Computed values

Calculations on wurtzite ZnO with Cd on 8.33% of the cation sites ((0001) film at -1% biaxial strain, one quasi-random Zn44Cd4O48 cell, single domain) with LDA (remark: the same calculation in r2SCAN+rVV10 missed its lab check) yield an effective d33 of a film clamped by its substrate, along the film normal of 5.03 pm/V.